Calculated properties

HSE06 run on Sn₃Ge₃Se₅Te [P3m1], substitutional bismuth impurity at the tin site (site 2 of 3), 1 of 9 replaced (remark: doubtful: it includes the strain energy of another functional's geometry) finished: ΔE_sub = 0.94 eV